Simulation summary

AuSc₆O₁₂ [R3̄, no. 148] was studied in DFT-r2SCAN, where its magnetisation μ0M equals 0.054 T and its DOS spin polarization at EF equals -99 %. Within DFT-r2SCAN, ZnCr₄Se₈ [F4̄3m, no. 216] is found to have a magnetisation μ0M of 0.42 T and a DOS spin polarization at EF of 61 %. Within r2SCAN+rVV10, Ba₆Sn₂NS [Fm3̄m, no. 225] is found to have a magnetisation μ0M of 0.007 T and a DOS spin polarization at EF of -25 %. Within r2SCAN+U, CoMnSc2O6 [P21/c] is found to have a magnetisation μ0M of 0.70 T.